Simulation summary

## 2H-aluminum nitride, complex of Hf substituting for Al and Zr substituting for Al (Hf_{Al}–Zr_{Al}), charge 0, spin 1, about Cs symmetry, nucleus: Al with 4 N at 1.86 to 1.90 Å, 3.2 Å from the atom with the most spin, mean of 2 alike
HSE results
remark: the ground state is unsure; the sign means little, as η is near 1
²⁷Al quadrupolar coupling constant: 2.38 MHz
asymmetry parameter η: 0.92